Calculated properties

compound; symmetry; case; method; remark; result
(100)-oriented NaFeAs surface; P4/nmm; 9.8 Å thick layer; DFT (PBE); doubtful; electronic density of states near the Fermi level (within about 0.2 eV) 0.966 states/eV per atom
MgLiSn; F-43m; -; DFT (PBEsol); -; "electronic density of states near the Fermi level (within about 0.2 eV) 0.428 states/eV per atom; mean Fermi velocity ⟨vF⟩ 8.366 10⁵ m/s"
(001)-oriented TiAu₂ surface; I4/mmm; 16.9 Å thick layer; DFT (PBEsol); -; "electronic density of states near the Fermi level (within about 0.2 eV) 0.935 states/eV per atom; spin polarisation near the Fermi level 16.17 %; maximum local spin moment 0.299 μ_B"
RuGe₂; -; slab cut parallel to the (111) plane, slab thickness of about 14 Å; DFT (PBE); -; electronic density of states near the Fermi level (within about 0.2 eV) 0.655 states/eV per atom
(100)-oriented Ti₄CS surface; I-4m2; 8.9 Å thick layer; DFT (PBE); -; electronic density of states near the Fermi level (within about 0.2 eV) 0.771 states/eV per atom
W3MoSi8; Cmmm; (010) surface, 7.9 Å film; PW91; -; electronic density of states near the Fermi level (within about 0.2 eV) 0.548 states/eV per atom
rock-salt HfN; Fm-3m; -; DFT (PBEsol); -; "electronic density of states near the Fermi level (within about 0.2 eV) 0.299 states/eV per atom; mean Fermi velocity ⟨vF⟩ 11.08 10⁵ m/s"
BaMg₂N₂; -; slab cut parallel to the (110) plane, ~11 Å thick, indexed on the ordered crystal's axes; DFT (PBE); -; electronic density of states near the Fermi level (within about 0.2 eV) 0.094 states/eV per atom
(11-20)-oriented VSiC₂ surface; R3m; 6.2 Å thick layer; DFT (PBEsol); -; electronic density of states near the Fermi level (within about 0.2 eV) 0.342 states/eV per atom
(110)-oriented Sn surface; Fm-3m; 5.1 Å thick layer; DFT (PBE); -; electronic density of states near the Fermi level (within about 0.2 eV) 0.708 states/eV per atom
LiIn; Pm-3m; (110) surface, 14.2 Å film; optB86b-vdW; -; electronic density of states near the Fermi level (within about 0.2 eV) 0.307 states/eV per atom
vacancy-ordered double perovskite Rb₂WCl₆; Fm-3m; -; DFT (PBE); -; electronic density of states near the Fermi level (within about 0.2 eV) 1.159 states/eV per atom
Ag; Fm-3m; (111) surface, 7.0 Å film; PBE+D3; -; electronic density of states near the Fermi level (within about 0.2 eV) 0.296 states/eV per atom
MnHgSeTe; P3m1; -; DFT-LDA; not the ground state; "electronic density of states near the Fermi level (within about 0.2 eV) 0.111 states/eV per atom; spin polarisation near the Fermi level 20.25 %; maximum local spin moment 4.670 μ_B"
MoReSe₄; Pmma; freestanding sheet, layer count 2; PBE+D3(BJ); -; electronic density of states near the Fermi level (within about 0.2 eV) 0.413 states/eV per atom
(010)-oriented PtNiCu₂ surface; Cm; 5.3 Å thick layer; BLYP; -; "electronic density of states near the Fermi level (within about 0.2 eV) 0.997 states/eV per atom; maximum local spin moment 0.645 μ_B"
ZrTiNbN₃; Imm2; -; DFT (PBEsol); -; electronic density of states near the Fermi level (within about 0.2 eV) 0.392 states/eV per atom
AgPAsI; Pmm2; (110) surface, 8.2 Å film; DFT (PBEsol); doubtful; electronic density of states near the Fermi level (within about 0.2 eV) 0.164 states/eV per atom
ZrTiSi4; Pmmn; (010) surface, 7.2 Å film; DFT-LDA; -; electronic density of states near the Fermi level (within about 0.2 eV) 0.360 states/eV per atom
VO2; -; (100) film, about 11 Å thick, with S for the outermost O; DFT (PBEsol); -; "electronic density of states near the Fermi level (within about 0.2 eV) 0.477 states/eV per atom; spin polarisation near the Fermi level 74.60 %; maximum local spin moment 1.264 μ_B"
(111)-oriented L12 PdNi₃ surface; -; 6.3 Å thick layer; DFT (PBE); -; "electronic density of states near the Fermi level (within about 0.2 eV) 1.948 states/eV per atom; spin polarisation near the Fermi level -77.24 %; maximum local spin moment 0.772 μ_B"
LiZrTa; P63/mmc; (10-10) surface, 12.4 Å film; DFT (PBE); -; electronic density of states near the Fermi level (within about 0.2 eV) 1.065 states/eV per atom
(010)-oriented Pd₂GeSi surface; Pmc2₁; 6.3 Å thick layer; DFT (PBE); doubtful; electronic density of states near the Fermi level (within about 0.2 eV) 0.430 states/eV per atom
(10-10)-oriented Ti₂CN surface; R-3m; 4.3 Å thick layer; r2SCAN meta-GGA; -; electronic density of states near the Fermi level (within about 0.2 eV) 0.467 states/eV per atom
HfZr₂N₃; P-3m1; -; WC; -; electronic density of states near the Fermi level (within about 0.2 eV) 0.306 states/eV per atom
PtAl; -; (110) film, about 13 Å thick; DFT-LDA; -; electronic density of states near the Fermi level (within about 0.2 eV) 0.355 states/eV per atom
Zr2InC MAX phase; P63/mmc; (11-20) surface, 5.0 Å film; DFT-LDA; -; electronic density of states near the Fermi level (within about 0.2 eV) 0.769 states/eV per atom
beta-Sn-type InSb; -; -; DFT (PBE); -; "electronic density of states near the Fermi level (within about 0.2 eV) 0.430 states/eV per atom; mean Fermi velocity ⟨vF⟩ 11.58 10⁵ m/s"
(001)-oriented face-centered cubic Ni surface; -; 3.5 Å thick layer; DFT (PBEsol); -; "electronic density of states near the Fermi level (within about 0.2 eV) 1.705 states/eV per atom; spin polarisation near the Fermi level -79.11 %; maximum local spin moment 0.760 μ_B"
(001)-oriented orthorhombic Ti₃Sn surface; -; 4.7 Å thick layer; DFT (PBEsol); -; electronic density of states near the Fermi level (within about 0.2 eV) 1.926 states/eV per atom
(10-10)-oriented MgPdO₂ surface; R-3m; 5.3 Å thick layer; r2SCAN meta-GGA; -; electronic density of states near the Fermi level (within about 0.2 eV) 0.837 states/eV per atom
1T'-MoTe₂; -; freestanding sheet, layer count 3; rev-vdW-DF2; -; electronic density of states near the Fermi level (within about 0.2 eV) 0.318 states/eV per atom